First-principles data

Co3Sn2S2 in R-3m, (10-11) surface, ending in CoSn over S
functional: DFT (r2SCAN)
WF: 4.28 eV

Mg<sub>2</sub>B(10-11) slab in #160, outermost layer Mg, subsurface Mg and Mg
functional: DFT (r2SCAN)
WF: 3.39 eV

Ti<sub>5</sub>Al<sub>2</sub>C<sub>3</sub> MAX phase(10-11) slab, outermost layer Al, subsurface Ti and Al
functional: DFT (r2SCAN)
WF: 4.08 eV

Sc<sub>5</sub>Sb<sub>4</sub>Te(110) slab in #87, outermost layer ScTe, subsurface ScSb
functional: r2SCAN+rVV10
WF: 3.38 eV

dimolybdenum nitride(10-11) slab in #194, outermost layer N, subsurface Mo
functional: DFT (r2SCAN)
WF: 4.45 eV
experiment: Mo2N (phase not stated): work function = 5.33 eV

Fe4 Mn8 Y1 in Cm, (001) face, terminated by 2 Mn over 2 Mn and 2 Fe
functional: DFT (r2SCAN)
WF: 3.70 eV

cobalt monoboride(100) slab in #62, outermost layer Co, subsurface B
functional: DFT (r2SCAN)
WF: 4.28 eV

A15 vanadium-gallium(100) slab in #223, outermost layer half a layer of V, subsurface V<sub>2</sub>Ga
functional: DFT (r2SCAN)
WF: 3.93 eV

ScNiRu in Imma, (011) surface, ending in half a plane of Ru over Sc
functional: DFT (r2SCAN)
WF: 3.26 eV

ScAg<sub>2</sub>(101) slab in #139, outermost layer Sc, subsurface Ag
functional: DFT (r2SCAN)
WF: 3.19 eV

Zr5C4 in R-3m, (0001) surface, ending in Zr over C
functional: DFT (r2SCAN)
WF: 3.66 eV

MnBe<sub>2</sub>(0001) slab in #194, outermost layer Mn, subsurface Be
functional: DFT (r2SCAN)
WF: 4.53 eV

Ruddlesden-Popper bilayer calcium ruthenate(100) slab, outermost layer O, subsurface Ca
functional: DFT (r2SCAN)
WF: 2.59 eV

Heusler Cu<sub>2</sub>TiIn(100) slab, outermost layer TiIn, subsurface 2 Cu
functional: DFT (r2SCAN)
WF: 4.16 eV

GaTi<sub>8</sub>N<sub>4</sub>(310) slab in #87, outermost layer Ti, subsurface Ti
functional: DFT (r2SCAN)
WF: 3.78 eV

YZn<sub>12</sub>(110) slab in #139, outermost layer 2 Zn, subsurface 2 Zn and YZn<sub>2</sub>
functional: DFT (r2SCAN)
WF: 4.39 eV